Calculations on Cl6 Hf1 Ni1 [R-3] with r2SCAN+U yield an elastic shear modulus of 25.3 GPa and a tensile modulus of 60 GPa.
Calculations on Al3 Co1 Eu1 Si1 [Cmcm] with r2SCAN meta-GGA yield an elastic shear modulus of 63 GPa and a tensile modulus of 153 GPa.